the fluorite-type nickel disilicide (111) surface (t_film = 9.4 Å) was studied in WC, where its calculated band gap equals 0.00 eV.
AlGaMgO4 in R3m was studied in HSEsol, where its calculated band gap equals 4.35 eV.
Within WC, an atomically thin sheet of monoclinic ordered Mg0.5Hg0.5I2 in P21/m (number of layers: 1) is found to have a calculated band gap of 1.90 eV.
Within PBE0@PBE, an atomically thin sheet of trigonal ordered In0.5Ga0.5Se in P3m1 (number of layers: 1) is found to have a calculated band gap of 3.05 eV.
Within LDA, a sheet of 1T-HfSe2 in P-3m1 (4 layers) (remark: doubtful: the gap is so narrow that the bands may be crossed or inverted) is found to have a calculated band gap of 0.14 eV. In the lab, bulk HfSe2 (P-3m1) shows a band gap of 1.1 eV.
Within PW91, orthorhombic Ta2O5 (tantala) in Cmmm is found to have a calculated band gap of 2.15 eV. Experiment gives Ta2O5 (phase not stated) a band gap of 4.0 eV (n-type).
the monoclinic ordered Hf0.5Zr0.5O2 (010) surface in Pc (t_film = 15.7 Å) was studied in PBE0@PBE, where its calculated band gap equals 6.36 eV.
Within PBE, CoFe in P21/m is found to have a calculated band gap of 0.00 eV. In experiments on CoFe (phase not stated), the band gap is 0 eV (metallic, no gap).